First-principles data

With LDA (VWN), we obtain for Mg$_2$ZnO$_3$ [P$\bar{3}$m1, no. 164] a mean electron mass of 0.31 m_e.